Sn2Pb2S2SeTe in Pm, 4 + 4 superlattice by PET-OMAD-S (machine-learned potential) => cell volume per atom 28.1 Å³ per atom
WSTe, 2D sheet, 2L, parallel, top-layer S over bottom-layer Te by PBE (remark: doubtful) => vacuum work function 3.06 eV
Al2YSiGe in P3m1, 3/3 superlattice by PBE => computed energy band gap 0.00 eV
Nb2ScLaO8 in Cm by HSE06+D3(BJ)-ATM => computed energy band gap 4.41 eV